Calculated properties

TASK run on Cr2RuIr5 [#139] (remark: doubtful) finished: electronic density of states near the Fermi level (within about 0.4 eV) = 0.736 states/eV per atom, spin polarisation in the vicinity of the Fermi level = 19.06 %, highest spin magnetic moment among all atomic sites = 3.061 μB